Calculated properties

| Crystal | Functional | Al-F distance in the transition state (breaking bond) [Å] | Magnitude of the transition state's imaginary frequency (rigid slab) [cm-1] | Net Bader charge on the adsorbate in the transition state [e] | Zero-point correction to the forward barrier [eV] |
|---|---|---|---|---|---|
| the reaction AlH2F* → AlH2* + F* on Al/Ru-terminated RuAl(110) | rev-vdW-DF2 | 2.79 | 70 | -0.05 | -0.02 |